DFT results

MACE-MPA-0 (machine-learned potential) predicts that V2Pd3 [I4/mmm] has an elastic constant C44 of 82.98 GPa, a Poisson's ratio (Hill average) of 0.318, a longitudinal speed of sound in a polycrystal of 5.062 km/s, a transverse speed of sound in a polycrystal of 2.615 km/s and an elastic Debye temperature of 356.9 K.
PET-OMat-S (machine-learned potential) gives InPt₂Sc₂ [P4/mbm] an elastic constant C44 of 44.89 GPa, a Poisson's ratio (Hill average) of 0.344, a longitudinal speed of sound in a polycrystal of 4.009 km/s, a transverse speed of sound in a polycrystal of 1.956 km/s and an elastic Debye temperature of 243.2 K.